| compound | space group | system | theory | result |
|---|---|---|---|---|
| cubic VIr₃ | Pm3̄m, cubic | Mg dopant on a vanadium site (Mg_V), 1 out of 8 | HISS | density of states N(E) averaged over approximately E_F ± 0.4 eV 0.306 states/eV per atom |
| trigonal TiTaW | P3m1, trigonal | - | PBEsol | lowest Γ-point phonon frequency excluding acoustic modes (imaginary reported as negative) 138.9 cm⁻¹ |